Calculated properties

MoSi₂ in I4/mmm, interstitial Si (Siᵢ), lowest-energy non-dumbbell interstitial found, in an open site by PBEsol + dilute-defect thermodynamics (remark: not checked against measurements; may not be converged with the cell's size) => apparent activation energy of defect formation at 300 °C in the perfectly stoichiometric compound 5.16 eV, apparent defect formation energy at 300 °C, 0.2 at.% excess Mo 6.82 eV, apparent defect formation energy at 300 °C, 0.2 at.% excess Si 3.97 eV
WSi₂ in I4/mmm, Si vacancy (VSi) by PBEsol + dilute-defect thermodynamics (remark: the same calculation in r2SCAN missed its lab check on diffusion in compounds; may not be converged with the cell's size) => apparent activation energy of defect formation at 300 °C in the perfectly stoichiometric compound 2.00 eV, apparent defect formation energy at 300 °C, 0.2 at.% excess Si 3.00 eV, apparent defect formation energy at 300 °C, 0.2 at.% excess W 0.37 eV